DFT results

reaction Ni(iPr-dad)2* → Ni(iPr-dad)* + iPr-dad* on Ni/Si-terminated NiSi(111) precovered with 2.6 H per nm², 1.54 nm² cell, iPr-dad: 1,4-diisopropyl-1,4-diazabutadiene | harmonic transition-state theory on RPBE//rev-vdW-DF2 (remark: the layer rearranges into a higher form than its reference, and a lower one may exist; DFT didn't follow the whole path; the saddle is mainly another motion than the bond's breaking; may be too fast, as any rise to the separated fragments isn't counted; the reactant is unbound in this method, so this means little) | log10 kf(200 °C) in s⁻¹: -6.5 | log10 kf(300 °C) in s⁻¹: -3.3 | log10 kf(400 °C) in s⁻¹: -1.0
reaction Cu(P(CH3)3)(Cp)* → Cu(Cp)* + P(CH3)3* on Al-terminated θ-CuAl2(001) precovered with 6.0 C2H5 per nm², 1.83 nm² cell | harmonic transition-state theory on optB88-vdW//rev-vdW-DF2 (remark: the same calculation in rev-vdW-DF2 missed its lab check on clean surfaces' barriers; the surface itself rearranges; it may split as it lands; the layer rearranges into a higher form than its reference, and a lower one may exist; the search may have missed a lower arrangement of the layer; getting through the layer probably has a higher barrier; may be too fast, as any rise to the separated fragments isn't counted) | log10 kf(200 °C) in s⁻¹: -7.2 | log10 kf(300 °C) in s⁻¹: -4.0 | log10 kf(400 °C) in s⁻¹: -1.7
SiF₃CH₃(ads) → SiF₂CH₃(ads) + F(ads) on the Pt(111) surface | harmonic transition-state theory on RPBE//rev-vdW-DF2 (remark: the reactant is unbound in this method, so this means little) | log10 kf(200 °C) in s⁻¹: -5.3 | log10 kf(300 °C) in s⁻¹: -2.3 | log10 kf(400 °C) in s⁻¹: -0.2
reaction RhCp(CO)2* → Rh(CO)2* + (Cp)* on Rh(100) | harmonic transition-state theory on rev-vdW-DF2 (remark: this method missed its lab check on barriers; an adsorbate's ring lies on the surface, and has nearly left its metal) | log10 kf(200 °C) in s⁻¹: 10.1 | log10 kf(300 °C) in s⁻¹: 10.6 | log10 kf(400 °C) in s⁻¹: 11.0
the reaction Ir(CF3C(O)CC(CF3)O)(CO)2* → Ir(CO)2* + CF3C(O)CC(CF3)O* on Ir(100) | harmonic transition-state theory on optB88-vdW//rev-vdW-DF2 (remark: the same calculation in rev-vdW-DF2 missed its lab check on barriers) | log10 kf(200 °C) in s⁻¹: 11.2 | log10 kf(300 °C) in s⁻¹: 11.5 | log10 kf(400 °C) in s⁻¹: 11.8 | log10 of the reverse reaction rate per site in s⁻¹ at unit coverages and 300 °C: 6.8
CH₃F* → CH₃* + F* on Hf/N-terminated HfN(100) | harmonic transition-state theory on r²SCAN+rVV10//rev-vdW-DF2 (remark: the same calculation in rev-vdW-DF2 missed its lab check on barriers; a structure isn't fully relaxed) | log10 kf(200 °C) in s⁻¹: 10.7 | log10 kf(300 °C) in s⁻¹: 11.2 | log10 kf(400 °C) in s⁻¹: 11.5 | log10 of the reverse reaction rate per site in s⁻¹ at unit coverages and 300 °C: -20.9 | log10 γ at 300 °C, γ = reaction probability per gas-surface collision: 0.0
dissociation of adsorbed CO into C* and O* on Si-terminated NiSi₂(111) precovered with 15.6 Si atoms nm⁻², 1.15 nm² cell | harmonic transition-state theory on RPBE//rev-vdW-DF2 (remark: the barrier may be too high, as the path starts above the reactants' lowest state; the surface itself rearranges) | log10 kf(200 °C) in s⁻¹: -6.7 | log10 kf(300 °C) in s⁻¹: -3.9 | log10 kf(400 °C) in s⁻¹: -2.0 | log10 γ at 300 °C, γ = reaction probability per gas-surface collision: -18.7
the reaction Ru(acac)3* → Ru(CH3C(O)CHC(CH2)O)(acac)2* + H* on Ru(10-15) precovered with 5.9 Si per nm², 1.69 nm² cell, acac: acetylacetonate | harmonic transition-state theory on r²SCAN+rVV10//rev-vdW-DF2 (remark: the same calculation in rev-vdW-DF2 missed its lab check on clean surfaces' barriers; may be too fast, as any rise to the separated fragments isn't counted) | log10 kf(200 °C) in s⁻¹: 11.8 | log10 kf(300 °C) in s⁻¹: 12.1 | log10 kf(400 °C) in s⁻¹: 12.4 | log10 γ at 300 °C, γ = reaction probability per gas-surface collision: 0.0
elementary step SiH₂Cl₂* → SiH₂Cl* + Cl* on CoSi₂(111) (Si termination) with PF₃ pre-adsorbed at 1.8 per nm², 1.12 nm² cell | harmonic transition-state theory on RPBE//rev-vdW-DF2 (remark: the reactant is unbound in this method, so this means little) | log10 kf(200 °C) in s⁻¹: 2.0 | log10 kf(300 °C) in s⁻¹: 3.7 | log10 kf(400 °C) in s⁻¹: 4.9
SiH₃N(CH₃)₂(ads) → SiH₂N(CH₃)₂(ads) + H(ads) on Si-terminated PtSi(011), axes b < a < c, at an Si precoverage of 15.8 nm⁻², 1.58 nm² cell | harmonic transition-state theory on rev-vdW-DF2 (remark: this method missed its lab check on clean surfaces' barriers; the surface itself rearranges; the search may have missed a lower arrangement of the layer; may be too fast, as any rise to the separated fragments isn't counted) | log10 kf(200 °C) in s⁻¹: 5.5 | log10 kf(300 °C) in s⁻¹: 6.7 | log10 kf(400 °C) in s⁻¹: 7.6 | log10 γ at 300 °C, γ = reaction probability per gas-surface collision: -3.1
CH₃CH₂I* → C₂H₅* + I* on Cp-precovered Mo(110) (2.3 Cp/nm²), 1.75 nm² cell | harmonic transition-state theory on rev-vdW-DF2 (remark: this method missed its lab check on clean surfaces' barriers) | log10 kf(200 °C) in s⁻¹: 10.3 | log10 kf(300 °C) in s⁻¹: 10.8 | log10 kf(400 °C) in s⁻¹: 11.1 | log10 of the reverse reaction rate per site in s⁻¹ at unit coverages and 300 °C: -7.2
chlorine transfer from cyclo[CH(SiCl₃)CHCHCHCH]* to the mixed Si–Ti-terminated C54-TiSi₂(131) surface (axes a < b < c), giving cyclo[CH(SiCl₂)CHCHCHCH]* + Cl* | harmonic transition-state theory on optB88-vdW//rev-vdW-DF2 (remark: the same calculation in rev-vdW-DF2 missed its lab check on barriers) | log10 kf(200 °C) in s⁻¹: 7.6 | log10 kf(300 °C) in s⁻¹: 8.4 | log10 kf(400 °C) in s⁻¹: 9.0 | log10 of the reverse reaction rate per site in s⁻¹ at unit coverages and 300 °C: -10.0 | log10 γ at 300 °C, γ = reaction probability per gas-surface collision: 0.0
reaction HCHO* → HCO* + H* on Al-terminated D023-ZrAl₃(110) | harmonic transition-state theory on r²SCAN+rVV10//rev-vdW-DF2 (remark: the same calculation in rev-vdW-DF2 missed its lab check on barriers) | log10 kf(200 °C) in s⁻¹: 2.2 | log10 kf(300 °C) in s⁻¹: 4.1 | log10 kf(400 °C) in s⁻¹: 5.4 | log10 of the reverse reaction rate per site in s⁻¹ at unit coverages and 300 °C: 7.2 | log10 γ at 300 °C, γ = reaction probability per gas-surface collision: 0.0
the reaction CCHCHCC* → CHCHC* + C2* on Sc/Si-terminated ScSi(010) (axes c < a < b) | harmonic transition-state theory on rev-vdW-DF2 (remark: this method missed its lab check on barriers) | log10 kf(200 °C) in s⁻¹: 3.1 | log10 kf(300 °C) in s⁻¹: 4.9 | log10 kf(400 °C) in s⁻¹: 6.1 | log10 of the reverse reaction rate per site in s⁻¹ at unit coverages and 300 °C: 2.5
dissociation of adsorbed AlClI₃ into AlClI₂* and I* on Al-terminated NiAl(100) | harmonic transition-state theory on optB88-vdW//rev-vdW-DF2 (remark: the same calculation in rev-vdW-DF2 missed its lab check on barriers; an adsorbate has partly split) | log10 kf(200 °C) in s⁻¹: 11.9 | log10 kf(300 °C) in s⁻¹: 11.9 | log10 kf(400 °C) in s⁻¹: 12.0
surface step CHCHCHCHCHCCHCH* → CHCHCCHCH* + CHCHCH* on aluminum/copper-terminated η2-CuAl(001), cell axes b < c < a | harmonic transition-state theory on optB88-vdW//rev-vdW-DF2 (remark: the same calculation in rev-vdW-DF2 missed its lab check on barriers; the surface itself rearranges) | log10 kf(200 °C) in s⁻¹: 1.2 | log10 kf(300 °C) in s⁻¹: 3.2 | log10 kf(400 °C) in s⁻¹: 4.6 | log10 of the reverse reaction rate per site in s⁻¹ at unit coverages and 300 °C: 0.5
the reaction AlI3* → AlI2* + I* on Al-terminated Al3Ti(110) precovered with 3.6 CH3CH(CH3)O per nm², 1.4 nm² cell | harmonic transition-state theory on RPBE//rev-vdW-DF2 (remark: the layer rearranges into a higher form than its reference, and a lower one may exist; an adsorbed state may be short-lived; it may split as it lands; the saddle has no imaginary mode on a rigid slab; may be too fast, as any rise to the separated fragments isn't counted; the reactant is unbound in this method, so this means little) | log10 kf(200 °C) in s⁻¹: 13.0 | log10 kf(300 °C) in s⁻¹: 12.9 | log10 kf(400 °C) in s⁻¹: 12.7
elementary step Mo(OH)Cl₄* + * → MoCl₄* + OH* on Si-terminated Mo₅Si₃(110) | harmonic transition-state theory on optB88-vdW//rev-vdW-DF2 (remark: the same calculation in rev-vdW-DF2 missed its lab check on barriers) | log10 kf(200 °C) in s⁻¹: 10.8 | log10 kf(300 °C) in s⁻¹: 11.2 | log10 kf(400 °C) in s⁻¹: 11.6
MoO₂Cl₂* → MoOCl₂* + O* on tetragonal MoSi₂(112), Si-terminated, 6.5 CH₃ nm⁻² precoverage, 1.24 nm² cell | harmonic transition-state theory on r²SCAN+rVV10//rev-vdW-DF2 (remark: the same calculation in rev-vdW-DF2 missed its lab check on clean surfaces' barriers; the surface itself rearranges; the layer rearranges into a higher form than its reference, and a lower one may exist; it may split as it lands; the layer has a lower arrangement that the search missed; may include a further rebuilding of the surface; may be too fast, as any rise to the separated fragments isn't counted) | log10 kf(200 °C) in s⁻¹: 6.7 | log10 kf(300 °C) in s⁻¹: 7.8 | log10 kf(400 °C) in s⁻¹: 8.6
the reaction Al(Me-amd)(C2H5)* → Al(C2H5)* + Me-amd* on Al/Ru-terminated RuAl(110), Me-amd: N,N'-dimethylacetamidinate | harmonic transition-state theory on RPBE//rev-vdW-DF2 | log10 kf(200 °C) in s⁻¹: 4.2 | log10 kf(300 °C) in s⁻¹: 5.4 | log10 kf(400 °C) in s⁻¹: 6.2 | log10 of the reverse reaction rate per site in s⁻¹ at unit coverages and 300 °C: 3.8